Calculations on the aqueous Sn(OH)2F-OSn(OH)3 + HCl reaction (Sn–O cleavage, SnO2 cluster model) (3 further explicit waters, etchant at 1 mol/L, its parts already together, a path on which the metal first binds the new group) with ωB97M-V/SMD//B3LYP-D4 (remark: this method missed its lab check; the metal has fewer neighbors than in many solids, so may react far more easily than its film; the metal may hold too few waters; ωB97M-V's barriers on metals are below measured ones; forms with a further bridge, which can be much lower, were left out) yield a gas-phase electronic part of the Gibbs energy barrier at 25 °C of 34.9 kJ/mol, a continuum solvation part of the Gibbs energy barrier at 25 °C of 15.2 kJ/mol, a zero-point part of the Gibbs energy barrier at 25 °C of -1.6 kJ/mol, a thermal enthalpy part of the Gibbs energy barrier at 25 °C of -1.9 kJ/mol and an entropic (-TΔS) part of the Gibbs energy barrier at 25 °C of 3.2 kJ/mol.